formula & space group & case & method & remark & result \\
\hline
Ta2CAs & P63/mmc, hexagonal & - & r2SCAN & - & volume 14.2 Å³/atom \\
GaSe, doped with 10^17.23 cm⁻³ Cd, grown at 700 °C with anion share 1 & - & - & HSE06 defect and phase energies in mass-action equilibrium & - & supersaturation 0.271 eV \\
Ba2MgAl4Si & Pmmn, orthorhombic & - & PBE & - & net magnetic moment 0.00 μB/atom \\
Te in 3 µm of silicon, doped to 5e14 cm⁻³ & - & - & drift-diffusion with capture rates from HSE06-corrected PBE levels and PBE couplings & - & log10 of the dark current -18.6 A/cm² \\
rock-salt ScSe & Fm-3m & (100) surface & r²SCAN+rVV10 & - & surface energy 0.61 J/m2 \\
GaAs–GaP alloy (30% GaP) doped with Mg to 10^19.24 cm⁻³, grown at 1000 °C, anion share 0.8 and a hydrogen partial pressure of 10^−2 bar, with a post-growth anneal at 500 °C & - & - & r²SCAN & - & log10 of the holes per cm³ 19.24; acceptor level 0.0263 eV; supersaturation -0.291 eV \\
RuIr & Pmma & (101) surface & r2SCAN & - & work function 4.65 eV \\
Gd2MgNi2 & P4/mbm, tetragonal & - & r2SCAN & the magnetic order is undecided & largest atomic moment 7.10 μB; size of the spin polarisation at Fermi level 0.0 % \\
Ca2YAcNi8 & R3m, rhombohedral & - & r2SCAN & - & formation energy -0.18 eV/atom \\
Ca2(PO4)I & Pbcm & - & r2SCAN & - & hole self-trapping energy 0.48 eV; depth of the self-trapped hole's level 1.58 eV \\
K4FeCrO8 & P21/m, monoclinic & neutral O vacancy (VO) & r²SCAN+U & - & change of the net moment by a vacancy 0.00 μB \\
Y2Zr4Mo9Re3(0001) slab & P-3m1, trigonal & - & PBE & - & work function 2.72 eV \\